Simulation summary

Crystal; Space group; Case; Functional; Remark; γ_surf [J/m^2]
AsIn₆P₂Sb₃(10-10) surface; No. 157; 6.7 Å thick film; r²SCAN+D4; doubtful: it includes the strain energy of another functional's geometry; 0.5
scheelite-type bismuth orthoarsenate(001) surface; -; 8.7 Å thick film; PBE+D3; doubtful: it includes the strain energy of another functional's geometry; 0.8
TiW₂(0001) surface; No. 164; 11.0 Å thick film; PET-MAD-S 1.6 (machine-learned potential); -; 4.0
ScNbInC; P63mc; (10-10) surface, 14.1 Å film; SevenNet-0 (machine-learned potential); -; 1.7
EuGe2-type CaSi2; P-3m1; (11-20) surface, 7.7 Å film; LDA; doubtful: it includes the strain energy of another functional's geometry; 1.0
CdZn2Te3; P3m1; (11-20) surface, 8.9 Å film; bond-order (force field); -; 0.7
LuCuNI; P3m1; (11-20) surface, 3.7 Å film; PBE+D3(BJ); -; 0.9
MnP-type PtGe; Pnma; (100) surface, 8.6 Å film; LDA; -; 1.7
scheelite-type lead tungsten oxide(001) surface; -; 9.2 Å thick film; PBE; -; 0.3
ordered In₀.₅Al₀.₅N(110) surface; No. 122; 10.0 Å thick film; PBE; doubtful: it includes the strain energy of another functional's geometry; 1.8
rutile hafnium(IV) oxide(001) surface; -; 8.0 Å thick film; PBEsol; doubtful: it includes the strain energy of another functional's geometry; 2.2
niobium(II) oxide (NbO); No. 221; (110) surface plane, 6.9 Å thick film; LDA; -; 3.1
In2AlP2Sb; Imm2; (010) surface, 6.4 Å film; CHGNet 0.3.0 (machine-learned potential); -; 0.2
FeB-type NiY(001) surface; No. 62; 8.1 Å thick film; PBEsol; -; 1.5
B3NP2; Imm2; (100) surface, 6.0 Å film; MACE-MPA-0 (machine-learned potential); -; 1.1
Al₃Lu(0001) surface; No. 194; 6.9 Å thick film; LDA (VWN); doubtful: it includes the strain energy of another functional's geometry; 1.4